Simulation summary

With HSE06, we obtain for monoclinic C2H3AgN6O2 (space group P21/c, monoclinic) a calculated monolayer band gap of 3.95 eV.
With HSE06, we obtain for YPSe3S (space group P-1) a calculated monolayer band gap of 2.51 eV.
With HSE06, we obtain for ZnTe (space group R-3m) a calculated monolayer band gap of 1.93 eV.
Calculations on orthorhombic yttrium oxynitrate (space group Aem2, orthorhombic) with r2SCAN+rVV10 yield a calculated monolayer band gap of 3.56 eV and a calculated minimum vertical band gap of the free-standing layer of 3.66 eV.
Calculations on monoclinic C14H14CoN8O2 (space group P21/c, monoclinic) with HSE06 yield a calculated monolayer band gap of 2.78 eV.
Calculations on CrSiTe3 (space group R-3) with r2SCAN+rVV10 yield a calculated monolayer band gap of 0.80 eV, a calculated minimum spin-conserving direct band gap of the monolayer of 1.07 eV and a calculated single-layer band gap including spin-orbit interaction of 0.56 eV.
Calculations on orthorhombic GaSeF (space group Pnnm, orthorhombic) with HSE06 yield a calculated monolayer band gap of 4.19 eV.
With HSE06, we obtain for LiTiCl4 (space group P2/m) a calculated monolayer band gap of 2.97 eV.
With r2SCAN+rVV10, we obtain for trigonal zirconium tungsten molybdate (space group P3m1, trigonal) a calculated monolayer band gap of 3.86 eV, a calculated minimum vertical band gap of the free-standing layer of 3.93 eV and a calculated single-layer band gap including spin-orbit interaction of 3.81 eV.
Calculations on monoclinic TaOBr2 (space group C2/m, monoclinic) with r2SCAN+rVV10 yield a calculated monolayer band gap of 1.21 eV, a calculated minimum vertical band gap of the free-standing layer of 1.45 eV and a calculated single-layer band gap including spin-orbit interaction of 1.19 eV.
With HSE06, we obtain for triclinic SbSeS5 (space group P1, triclinic) a calculated monolayer band gap of 2.81 eV.
Calculations on rhombohedral InSbO3 (space group R-3, rhombohedral) with HSE06 yield a calculated monolayer band gap of 4.50 eV.
Calculations on trigonal barium perrhenate (space group P-3m1, trigonal) with r2SCAN+rVV10 yield a calculated monolayer band gap of 4.87 eV, a calculated minimum vertical band gap of the free-standing layer of 4.88 eV and a calculated single-layer band gap including spin-orbit interaction of 4.79 eV.
With HSE06, we obtain for triclinic SrSbS2F (space group P-1, triclinic) a calculated monolayer band gap of 2.32 eV.
With r2SCAN+rVV10, we obtain for rhombohedral platinum disulfide (space group R-3m, rhombohedral) a calculated monolayer band gap of 2.06 eV, a calculated minimum vertical band gap of the free-standing layer of 2.19 eV and a calculated single-layer band gap including spin-orbit interaction of 2.01 eV.
Calculations on tetragonal RaAu2F12 (radium gold fluoride) (space group P-4m2, tetragonal) with HSE06 yield a calculated monolayer band gap of 4.46 eV.
Calculations on GeOSe (space group C2) with HSE06 yield a calculated monolayer band gap of 3.60 eV.
With HSE06, we obtain for monoclinic tin sesquisulfide (space group P21/m, monoclinic) a calculated monolayer band gap of 1.72 eV.
With r2SCAN+rVV10, we obtain for YPSe2S2 (space group P-1) a calculated monolayer band gap of 2.09 eV and a calculated minimum vertical band gap of the free-standing layer of 2.24 eV.
With r2SCAN+rVV10, we obtain for monoclinic ZnSn2F6 (zinc tin fluoride) (space group C2/m, monoclinic) a calculated monolayer band gap of 4.00 eV, a calculated minimum vertical band gap of the free-standing layer of 4.02 eV and a calculated single-layer band gap including spin-orbit interaction of 3.97 eV.
With HSE06, we obtain for monoclinic lithium triflate (space group P21/c, monoclinic) a calculated monolayer band gap of 8.49 eV.
Calculations on rhombohedral AlSiS (space group R-3m, rhombohedral) with HSE06 yield a calculated monolayer band gap of 1.64 eV.
With r2SCAN+rVV10, we obtain for triclinic Cu2C4N2H3SCl (space group P-1, triclinic) a calculated monolayer band gap of 1.39 eV and a calculated minimum vertical band gap of the free-standing layer of 1.40 eV.
Calculations on AuS2Br (space group C2221) with r2SCAN+rVV10 yield a calculated monolayer band gap of 1.29 eV, a calculated minimum vertical band gap of the free-standing layer of 1.34 eV and a calculated single-layer band gap including spin-orbit interaction of 1.28 eV.